Computed values

Within HSE06+D3, ScSbS$_{3}$ (space group Pnma, orthorhombic) is found to have a calculated least direct gap of 2.11 eV, a density of 4.02 g/cm³ and an energy above competing phases of -1 meV/atom.
M-erbium orthotantalate was studied in r2SCAN, where its bulk modulus equals 173 GPa.
Within r2SCAN, SnHf$_{3}$O$_{8}$ (space group P-1, triclinic) is found to have a formation energy of -3.28 eV/atom.
Within r2SCAN, Hf$_{3}$SiO$_{8}$ (space group C2, monoclinic) is found to have a density of 9.05 g/cm³ and a cohesive energy of 7.44 eV/atom.
Within r2SCAN, Al$_{2}$SiSe (space group I-42d, tetragonal) is found to have a lattice thermal conductivity along a at 300 K by the Boltzmann equation in r2SCAN of 18.40 W/(m K), a lattice thermal conductivity along b at 300 K by the Boltzmann equation in r2SCAN of 18.40 W/(m K), a lattice thermal conductivity along c at 300 K by the Boltzmann equation in r2SCAN of 17.34 W/(m K), a free path beyond which half of the heat is carried at 300 K by the Boltzmann equation in r2SCAN of 118.5 nm, a mean lattice thermal conductivity with one isotope of each element at 300 K by the Boltzmann equation in r2SCAN of 18.90 W/(m K) and a share of the heat-carrying phonons' scattering that is by four-phonon collisions at 300 K by the Boltzmann equation in r2SCAN of 7.6 %.
Within r2SCAN, Mn$_{2}$Sc (space group Cmcm, orthorhombic) is found to have a density of 5.12 g/cm³, an energy above competing phases of 7 meV/atom, a cohesive energy of 3.63 eV/atom and a states at Fermi level of 0.76 per eV per atom.
Ti$_{4}$N$_{5}$ (space group I4/m, tetragonal) was studied in r2SCAN, with independent particles, where its film's extinction coefficient k at 365 nm equals 1.76 and its film's refractive index n at 365 nm equals 2.94.
a Rh$_{8}$TmCa$_{3}$(01-12) slab (space group R3m, rhombohedral) was studied in r2SCAN, where its surface energy equals 1.65 J/m2.